Simulation summary

When O at the N position (ON) in α-Si3N4 (Wyckoff position 6c, coordinated by 3 Si at an average distance of 1.73 Å) is calculated with DD-RSH-CAM (remark: this charge state isn't settled), the distance from the O atom to its nearest neighbour, Si (charge -4) is 1.79 Å and the displacement of the O atom from the lattice site (charge -4) is 1.62 Å. We ran RPBE//rev-vdW-DF2 on the elementary step TiF2* → TiF* + F* on the Al termination of Al3Ti(110) at 10.7 nm⁻² C precoverage (surface cell area 1.4 nm²) (remark: the surface itself rearranges; the layer rearranges into a lower form than its reference; an adsorbed state may be short-lived; the layer has a lower arrangement that the search missed; the saddle has no imaginary mode on a rigid slab; counts from the reactant's rearranged layer; the top may be too high, as its layer is in a higher form than the reactant's; may include a further rebuilding of the surface; the saddle is mainly another motion than the bond's breaking) and found that its activation barrier from the adsorbed reactant is 0.37 eV. When MeCp–SiCl3 bond breaking, cyclo[C(CH3)(SiCl3)CHCHCHCH]* → (MeCp)* + SiCl3*, on Si-terminated ZrSi2 (021) (lattice parameters c < a < b) is calculated with harmonic transition-state theory on rev-vdW-DF2 (remark: this method missed its lab check on barriers; further bonds break past the saddle), the log10 of the forward rate constant in s⁻¹ (200 °C) is 0.0, the log10 of the forward rate constant in s⁻¹ (300 °C) is 2.6, the log10 of the forward rate constant in s⁻¹ (400 °C) is 4.4, the log10 of the backward rate constant in s⁻¹ (300 °C, per site at unit coverages) is -7.9 and the log10 of the reaction probability per collision from the gas (300 °C) is -6.6. We ran r²SCAN with a full core hole on an O atom (neighbours Zn at 2.10 Å (which has 4 O), In at 2.10 Å (5 O), In at 2.18 Å (5 O), In at 2.24 Å (6 O)) in non-crystalline In–Ga–Zn oxide with [In]:[Ga]:[Zn] = 3:1:1 (no defects, quench #5, broadening = 1 eV, energy calibrated to expt. ZnO peak) (remark: such values missed their lab check; a learned potential made the glass) and found that its onset of the O K-edge absorption (where the cross-section reaches 0.25 Mb) is 531.24 eV, its centroid of the O K-edge absorption (over 528 to 548 eV) is 538.63 eV, its peak energy of the O K-edge absorption (1st of 4 peaks) is 533.5 eV, its peak energy of the O K-edge absorption (2nd of 4 peaks) is 537.9 eV, its peak energy of the O K-edge absorption (3rd of 4 peaks) is 539.9 eV and its peak energy of the O K-edge absorption (4th of 4 peaks) is 545.5 eV. When the reaction Mo(CH2CHCH2)Cp(CO)2* → MoCp(CO)2* + CH2CHCH2* on Mo(321) precovered with 6.6 CO per nm² (surface cell area 1.67 nm²) is calculated with harmonic transition-state theory on rev-vdW-DF2 (remark: this method missed its lab check on clean surfaces' barriers; an adsorbate's ring lies on the surface, and has nearly left its metal; the barrier may be far too high, as the path may not begin at the reactant's lowest pose; the saddle is mainly another motion than the bond's breaking; may be too fast, as any rise to the separated fragments isn't counted), the log10 of the forward rate constant in s⁻¹ (200 °C) is 5.2, the log10 of the forward rate constant in s⁻¹ (300 °C) is 6.7 and the log10 of the forward rate constant in s⁻¹ (400 °C) is 7.7. When the reaction COOH* → CO2* + H* on Al-terminated Ni2Al3(10-11) is calculated with optB88-vdW//rev-vdW-DF2 (remark: the same calculation in rev-vdW-DF2 missed its lab check), the activation barrier from the adsorbed reactant is 0.96 eV. We ran LAK on r²SCAN geometries on a Zn atom (bonded to 4 O; 2.71 Å from the defect) at interstitial H (charge -1; as a hydroxyl; nearest metals Ga at 2.4 Å, In at 2.5 Å, Ga at 2.7 Å, Zn at 2.7 Å and In at 2.7 Å) in non-crystalline In–Ga–Zn oxide with [In]:[Ga]:[Zn] = 2:1:1 (remark: such values missed their lab check; a learned potential made the glass; metals trap two of the electrons, and in HSE06 such forms are almost never as stable as charge +1; includes a lasting rearrangement of the glass) and found that its quadrupole coupling C_Q of ⁶⁷Zn is -30.2 MHz. We ran LAK on r²SCAN geometries on InAlP2:Be (P-4m2, 12.5% of Al sites, [Be] = 1.4×10²¹ cm⁻³) (ordered alloy supercell, periodic charge-neutral doping, pristine r2SCAN lattice constants, SOC not included) (remark: not checked against measurements) and found that its dopant scattering potential for holes (rms matrix element times cell volume, between states 0.78 Å⁻¹ apart and 0.21 eV from the band edge) is 32 eV Å³. When gallium-doped ZrO2 in the polar Pca2_1 phase, Ga on 6.25% of cation sites with compensating V_O on 1.56% of O sites ((111) epitaxial film, 0% biaxial strain, alloy modeled by one Zr30Ga2O63 SQS, polarization reversal of 32 formula units along the lowest path found without constraints) is calculated with HSE06 on r²SCAN+rVV10 geometries, the calculated band gap (at the transition state) is 5.11 eV. When the reaction AsH3(g) + Cl* → AsH2* + HCl(g) (exchange with a surface group; the molecule's H atom bonds to the surface group's Cl atom, and the rest of the molecule stays on the surface) at a surface Ga atom on otherwise bare GaAs(111)A-(2 × 2) surface (next to an H-covered As atom, in-plane cell area 1.66 nm²) is calculated with rev-vdW-DF2//r²SCAN+rVV10 (remark: not checked against measurements), the adsorption energy before reaction (negative if bound) is -0.45 eV, the reaction energy (from the separated reactants to the separated products) is 0.91 eV, the reaction energy (from the separated reactants to the adsorbed products, before desorption) is 0.54 eV and the desorption energy of the gaseous product is 0.37 eV. We ran r2SCAN meta-GGA on an O vacancy with added 2 H near the interface of monoclinic HfO2(001) on amorphous SiO2 (1.5 Å into the monoclinic HfO2 from interface 1) (remark: one site in one model; a lower state of another sort isn't counted; not checked against measurements) and found that its binding energy (positive if bound) relative to 2 free H atoms (charge +2 before and after) is 6.22 eV and its binding energy (positive if bound) relative to 2 free H atoms (Fermi level at mid-gap of monoclinic HfO2) is 6.22 eV. We ran rev-vdW-DF2 on the reaction Zr(CH3)(Cp)* → Zr(CH3)* + (Cp)* on Al-terminated D023-ZrAl3(110) (remark: this method puts whole depositions too far uphill) and found that its reaction energy (each species adsorbed separately) is 1.54 eV. We ran ωB97X-D3(BJ) on the gas-phase protolysis SiH2ClN(CH3)2 + HCl → SiHCl2N(CH3)2 + H2 and found that its Si-H distance (reacting bond in the first reactant) is 1.48 Å, its Si-H Mayer bond order (reacting bond in the first reactant) is 0.95, its Hirshfeld charge on the Si in the first reactant is 0.36 e, its H-Cl distance (reacting bond in the second reactant) is 1.28 Å and its H-Cl Mayer bond order (reacting bond in the second reactant) is 0.99. When the reaction Ti(N(CH3)2)2Cl2* → Ti(N(CH3)2)2Cl* + Cl* on Al-terminated γ-TiAl(110) precovered with 7.3 CH3 per nm² (surface cell area 1.37 nm²) is calculated with RPBE//rev-vdW-DF2 (remark: the barrier may be far too high, as the path may not begin at the reactant's lowest pose; the surface itself rearranges; counts from the reactant's rearranged layer; it binds differently on the clean surface), the energy of the transition state less that on the clean surface, both relative to the gas is 1.87 eV. When Au in an interstitial position (Au_{i}) in gallium nitride GaN (spin-1/2 center with charge 0 and roughly C1 symmetry) is calculated with r²SCAN on HSE06 geometries, the net spin on all the Au atoms is 0.01 electrons, the net spin on all the Ga atoms is 0.50 electrons and the net spin on all the N atoms is 0.49 electrons. When near-interfacial V_O in an amorphous Al2O3/SiO2 bilayer, both layers amorphous (0.5 Å into the a-Al2O3 from interface 2) is calculated with HISS (remark: one site in one model; a metastable level in HSE06; includes a wider rearrangement of the stack; a lower structure may be missing; the same calculation in HSE06 missed its lab check), the transition level above valence band of amorphous Al2O3 (+2/+1) is 4.57 eV. When Fe on Ga's site next to Zn on Ga's site in β-Ga2O3 (space group C2/m) (charge -1, spin 5/2, on the Ga site with 4 O at a mean 1.84 Å and the Ga site with 6 O at a mean 2.00 Å, about C1 symmetry, nucleus: Fe with 6 O at 1.88 to 2.17 Å, part of the defect and with the most spin) is calculated with HSE06 hybrid DFT (remark: transition-metal guests' couplings missed their lab check; the orbital term is left out, and may be large), the isotropic ⁵⁷Fe hyperfine coupling a is -20.1 MHz and the axial ⁵⁷Fe hyperfine coupling b (A∥ = a + 2b) is 0.08 MHz. When an N atom (bonded to O, and to Ta of the surface) of intact adsorbed NO on clean cubic TaN(100) in a distorted geometry (coverage 0.65 × 10¹⁴ cm⁻²) is calculated with r²SCAN on r²SCAN+rVV10 geometries (remark: the thin slab distorts; the surface is metastable, as it has a lower form; a bond of the surface opens), the Bader charge of N (ground state) is -0.53 e, the Bader charge of N (with the core hole, counting its charge) is -0.60 e and the adsorbate's gain of Bader electrons with the core hole (which overstates the charge transfer) is 0.87. We ran r²SCAN ΔSCF on r²SCAN+rVV10 geometries on a surface O atom (bonded to 2 Hf, and to Sn of the adsorbate; 0.1 Å below the adsorbate-free surface's top heavy atom) beside reacted Sn(NMe2)4 (turned into C8H25N4Sn (with H from the slab, on Hf and O)) on hydroxylated monoclinic HfO2(001), with 7.6 bridging OH per nm² (coverage 0.95 per nm²) (remark: its lab check passed, but had no case like this; other products may be lower) and found that its core-level O 1s binding energy (from the vacuum level of the adsorbate-free surface, calibrated to one measured line) is 535.15 eV, its core-level O 1s binding-energy shift (relative to the substrate's own line) is -0.15 eV, its initial-state part of the O 1s shift (relative to the substrate's own line) is -0.14 eV and its final-state (screening) part of the O 1s shift (relative to the substrate's own line) is -0.01 eV. We ran transition-state theory on RPBE with PBEsol's prefactor on an isolated Mn adatom at the A-type step (square microfacet) of Pt(111) (remark: the same calculation in r2SCAN+rVV10 missed its lab check on barriers) and found that its rate per path of hopping on the terrace (25 °C) is 7.8e+09 s⁻¹, its rate per path of hopping on the terrace (100 °C) is 2.5e+10 s⁻¹ and its rate per path of hopping on the terrace (250 °C) is 9.3e+10 s⁻¹. When the band of the O-H stretch of hydrogen-bonded OH bonded to two Al (the lower in wavenumber of 2 such; one mode per cell) at the reacting site after the step O-H* + (O)2MoF4* → (O)3MoF3* + HF (earlier: MoF6 binds at O-H and loses F as HF, then the grafted group loses F as HF to another O-H) on α-Al2O3(0001) (hydroxylated, bridging OH: 15.3 nm⁻²) (cell area 1.4 nm²) is calculated with DFT (PBEsol) (remark: such values missed their lab check in r2SCAN+rVV10; the product may have lower forms), the harmonic wavenumber is 3331 cm-1. We ran BEEF-vdW on rev-vdW-DF2 geometries on an ordered monolayer of the phosphonic acid C12H27O3P (R-PO(OH)2 → RPO3* + H2, R = dodecyl) on clean Ag(111) (3.47 molecules per square nanometre, with 1 in the computational cell) (remark: not checked against measurements) and found that its reaction energy per molecule (from the uncoated surface and the gas, negative if favourable) is -0.56 eV and its work function of the uncoated surface is 4.63 eV. We ran PBEsol on r²SCAN geometries on vacancy-mediated Mg diffusion in titanium boride TiB2 (space group P6/mmm, no. 191) (Ti sublattice, paired with V_Ti, rich limits at the elemental references or the onset of spontaneous vacancy formation, other compounds not considered) (remark: the same calculation in r2SCAN missed its lab check; may not be converged with the cell's size; diffusion in real samples may be far faster) and found that its activation energy of diffusion with equilibrium vacancies (Ti-rich) is 11.59 eV and its activation energy of diffusion with equilibrium vacancies (B-rich) is 8.20 eV. When scandium-doped ZrO2 in the polar Pca2_1 phase, Sc on 12.5% of cation sites with compensating V_O on 3.12% of O sites (in-plane lattice fixed to the polar phase's (111) plane at 0% biaxial strain, most stable orientation of this phase, one Zr28Sc4O62 special quasirandom structure) is calculated with r²SCAN+rVV10 (remark: not checked against measurements; the best-oriented polar phase is strongly distorted), the calculated band gap (counting any defect levels) is 4.06 eV.